First-principles data

Compound & Space group & System & Functional & Remark & Result \\
\hline
gas-phase reaction Ga(iPrCp) → Ga + iPrCp & - & - & a collision-limit estimate on CCSD(T)//PBE0-D3(BJ) & not checked against measurements & log10 of the upper-bound first-order rate constant (s⁻¹) in the high-pressure limit at 200 °C -21.4; log10 of the upper-bound first-order rate constant (s⁻¹) in the high-pressure limit at 300 °C -14.7; log10 of the upper-bound first-order rate constant (s⁻¹) in the high-pressure limit at 400 °C -9.9 \\
clean Ru(0001) & - & surface Ru atom (bonded to 9 Ru, and to Mo of the adsorbate; level with the adsorbate-free surface's top heavy atom; one of 2 alike) beside intact adsorbed Mo(C6H6)2, coverage 0.99 per nm² & r2SCAN ΔSCF on r2SCAN+rVV10 geometries & its lab check passed, but had no case like this; partly dissociated, with a bond stretched by over 18%; at best metastable, as a reacted form is lower & Ru 3d5/2 XPS peak position on a Fermi-referenced binding-energy scale calibrated with one measured line 279.69 eV; Ru 3d5/2 binding energy shift relative to the substrate peak -0.30 eV; ΔBE_initial(Ru 3d5/2) vs. substrate peak -0.26 eV; screening component of the substrate-referenced ruthenium 3d5/2 binding-energy shift -0.04 eV \\
gaseous Mo(CO)4(OH2) & - & name: aquatetracarbonylmolybdenum & B2GP-PLYP-D3(BJ)//ωB97X-D3(BJ) & not checked against measurements & ionisation energy (vertical) 7.92 eV; IE_ad 7.66 eV; EA (adiabatic) 1.15 eV; first VDE of the corresponding monoanion 1.58 eV \\
Co at the Σ9 (111)/($\bar{1}$$\bar{1}$5)[1$\bar{1}$0] ATGB of fcc Cu & - & substituting for Cu 3.2 Å from the boundary plane, one solute atom per 1.00 nm² & r2SCAN & this method missed its lab check & solute binding energy relative to a substitutional site in bulk Cu, negative if bound 0.01 eV \\
splitting of Ti(CH$_3$)Cl$_3$* into TiCl$_3$* and CH$_3$* on the C54-TiSi$_2$(111) surface with silicon as the outermost layer & - & - & rev-vdW-DF2 & this method missed its lab check; the surface itself rearranges & forward activation barrier from the adsorbed reactant 0.16 eV; transition-state energy referenced to the vapor-phase reactant -0.95 eV \\
amorphous multicomponent oxide with In, Ga and Zn cations in a mole ratio of 5:1:6 & - & O atom (bonded to 1 In and 3 Zn; 3.11 Å from the defect) at an O vacancy (charge 0; the missing O was bonded to 2 In and 2 Zn; nearest metals Zn at 2.1 Å, In at 2.3 Å, Zn at 2.3 Å, In at 2.5 Å and Zn at 2.9 Å) & r2SCAN & such values missed their lab check; a learned potential made the glass; it may ionize in a larger cell & C_Q (e²qQ/h) of ¹⁷O 1.88 MHz; η (EFG) 0.81 \\
rutile SnO2 & P42/mnm & Zr on Sn's site & r2SCAN & - & QTAIM charge of the Zr atom with the defect in the 0 charge state 2.74 e \\
amorphous InGaZnO$_4$ & - & H atom (of a hydroxyl; nearest O at 0.974 and 2.07 Å; its O has Ga at 1.96 Å (which has 4 O), Zn at 2.03 Å (4 O), Zn at 2.32 Å (4 O)) at an O vacancy holding two H (charge +2; as one H on metal and a hydroxyl; the missing O was bonded to 1 Ga and 3 Zn; nearest metals Zn at 1.8 Å, Zn at 1.9 Å, Zn at 2.7 Å, Ga at 3.1 Å and In at 3.4 Å) & HSE06 on r2SCAN geometries & such values missed their lab check, which had only other elements; a learned potential made the glass & C_Q (e²qQ/h) of ²H 0.274 MHz; η (EFG) 0.04 \\
diamond cubic Si & Fd-3m & B on Si's site next to interstitial Mn, charge 0, spin 2, about Cs symmetry, nucleus: Mn with 1 B at 2.25 Å and 9 Si at 2.41 to 2.81 Å, part of the defect and with the most spin & DD-PBE0 on HSE06 geometries & not checked against measurements & nuclear quadrupole coupling constant of ⁵⁵Mn -33.4 MHz \\
intermediate complex on the reactant side of the transition state for the gas-phase insertion PtCl2(CO)2 + SiH2 → Pt(SiH2Cl)Cl(CO)2 & - & spin multiplicity 1 & r2SCAN-D4//ωB97X-D3(BJ) & not checked against measurements & enthalpy relative to the separated reactants at 298 K -85.5 kJ/mol \\
m-hafnia & - & mercury-on-hafnium substitution (Hg$_{Hf}$), net spin 1 μB at charge +1 and 0 μB at charge 0 & r2SCAN & such values missed their lab check & emission linewidth at 0 K for electron capture by the +1 charge state 0.44 eV \\
a shorted capacitor of polar (Pca21) Hf0.5Zr0.5O2 (001) between Mo(110) electrodes & - & 8 cation planes thick, ordered alloy, bcc Mo strained to fit the film, abrupt single-domain model, polarization counted from cubic fluorite, with La in place of all the outermost cations and 1/2 O removed for each outermost cation at its top interface, polarized toward the top interface & r2SCAN+rVV10 & not checked against measurements & out-of-plane electric field E$_z$ inside the film (negative if antiparallel to P) -0.5 MV/cm \\
amorphous multicomponent oxide with In, Ga and Zn cations in a mole ratio of 1:3:2 & - & O atom (neighbours Ga at 1.79 Å (which has 4 O), Zn at 1.87 Å (5 O), In at 2.12 Å (4 O); 3.97 Å from the defect) at an O vacancy holding one H (charge -1; as H on metal; the missing O was bonded to 1 In and 3 Ga; nearest metals Ga at 1.8 Å, Ga at 2.2 Å, In at 2.2 Å, Ga at 2.4 Å and Ga at 3.0 Å) & HSE06 on r2SCAN geometries & such values missed their lab check; a learned potential made the glass; metals trap two of the electrons, and in HSE06 such forms are almost never as stable as charge +1; includes a lasting rearrangement of the glass & C_Q (e²qQ/h) of ¹⁷O 4.47 MHz; η (EFG) 0.28 \\
α-aluminum oxide & R$\bar{3}$c, No. 167 & tin-on-aluminum substitution (Sn$_{Al}$), charge +1 & PBEsol (partly with r2SCAN force constants) + T-matrix & not checked against measurements; the defect's scattering is probably a little low; a weak resonance can come from the cell's size & resonant frequency of phonon–defect scattering 4.5 THz \\
Rh_i in amorphous Ru$_{46}$W$_{28}$N$_{26}$ & - & relaxed from the largest voids, mean over sites & RPBE on r2SCAN geometries & not checked against measurements; a learned potential made the glass; the glass settled further at some sites & solution energy with respect to elemental bulk Rh 0.61 eV \\
zincblende AlN with 83.3% Ga cation substitution & - & stress-free, one quasi-random Ga40Al8N48 cell & LDA & - & a 4.438 Å \\
F/H-terminated AlN(10$\bar{1}$0) (one F per surface Al, one H per surface N) & - & etch step *AlF + HCl(g) → *AlF-Cl + H (on 1 N) (HCl splitting its H-Cl bond), 0.93 nm² cell & transition-state theory on rev-vdW-DF2//r2SCAN+rVV10 & not checked against measurements; a higher saddle may lie on the way & log₁₀[r(1 Torr, 25 °C)/s⁻¹] for reaction from the gas phase (r per free site) -27.3; log₁₀[r(1 Torr, 250 °C)/s⁻¹] for reaction from the gas phase (r per free site) -14.8; log₁₀[r(1 Torr, 600 °C)/s⁻¹] for reaction from the gas phase (r per free site) -8.0; decadic logarithm of the barrier-crossing rate constant in s⁻¹ from the adsorbed state at 25 °C -24.0; decadic logarithm of the barrier-crossing rate constant in s⁻¹ from the adsorbed state at 250 °C -8.9; decadic logarithm of the barrier-crossing rate constant in s⁻¹ from the adsorbed state at 600 °C -1.0 \\
HfZrO4 & Pc & La on Hf's site, polar orthorhombic phase, Hf and Zr in alternate (001) planes, charge +1, spin 1, about C1 symmetry, nucleus: La with 8 O at 2.29 to 3.04 Å, part of the defect, 4.7 Å from the atom with the most spin & HSE06 & a lower, rearranged state exists; the defect's images may have set the spin's place & local spin population from Voronoi analysis 0.041 electrons; integrated s spin density inside the atomic PAW sphere 0.005 electrons; p-projected spin magnetization within the atom's PAW sphere 0.026 electrons; d-projected spin magnetization within the atom's PAW sphere 0.006 electrons; f component of the site's PAW-sphere spin magnetisation 0.007 electrons \\
magnesium aluminate spinel & Fd$\bar{3}$m, No. 227 & carbon-on-oxygen substitution (C$_{O}$) & r2SCAN with HSE06 band edges & such peaks were too low in GaN & PL peak position for radiative electron capture by the +1 charge state 2.80 eV \\
Ag at the Σ3 (112)[1$\bar{1}$0] coherent twin boundary in bcc Mo & - & substituting for Mo, 1.37 solute atoms per nm² & r2SCAN + Landauer transport & this method missed its lab check on pure metals' clean boundaries; may not be converged & segregation-induced change in GB specific resistance 0.078 fΩ m²; specific resistance 0.738 fΩ m²; average reflection probability R 47.0 %; Landauer conductance per unit area 0.6363 ×10¹⁵ S/m² \\
alpha-quartz silica & P3$_2$21, No. 154 & phosphorus–vacancy defect pair (P$_{Si}$–V$_{Si}$), charge -3, C1 symmetry, local vibrational mode: the highest of 2 found about its light atoms, mainly a stretch of O-P & RPBE at r2SCAN's lattice & its lab check passed, but had no case like this; further local modes may be missing & harmonic vibrational wavenumber 1303 cm⁻¹ \\
O vacancy in amorphous Ga–Zn–O with a cation ratio Ga:Zn of 1:2 & - & mean over 4 sites with 2 Ga + 1 Zn around the O site & HSE06 & a learned potential made the glass; probably too shallow; leaves out levels buried in the valence band & ε$_{def}$ − E$_{CBM}$ (occupied Kohn-Sham level), q = 0 -2.07 eV \\
amorphous In$_2$O$_3$ & - & In atom (bonded to 6 O; 3.90 Å from the defect) at interstitial H (charge -1; as H on metal; nearest metals In at 1.9 Å, In at 1.9 Å, In at 2.6 Å, In at 2.6 Å and In at 3.8 Å) & HSE06 on r2SCAN geometries & such values missed their lab check, which had only other elements; a learned potential made the glass; usually not the lowest form at this charge & quadrupole coupling constant C_Q of ¹¹⁵In 202 MHz \\
gas-phase reaction BiMe2I → BiMe2 + I & - & - & ωB97M(2)//PBE0-D3(BJ) & not checked against measurements & bond-breaking enthalpy at 298 K 223.1 kJ/mol \\